First-principles data

We ran r²SCAN+rVV10 on monoclinic P21/c HfO2 with 6.25% of the cation sites substituted by Mo and 3.12% left vacant for charge compensation (stress-free, Hf29Mo2O64 SQS supercell, one configuration) and found that its average QTAIM atomic charge of Mo is 2.83 e, its average QTAIM atomic charge of Hf is 2.72 e and its average QTAIM atomic charge of O is -1.32 e.
We ran r²SCAN+rVV10 on o-HfO2 (Pca2₁, polar) ((001) film, biaxial strain ε = +1%, uniform switching, oxygen passing through the cation planes via the Pbcm structure) (remark: not checked against measurements) and found that its polarization switching barrier is 169.6 meV per formula unit and its spontaneous polarisation along c, taken as half the switched charge is 69.2 μC cm⁻².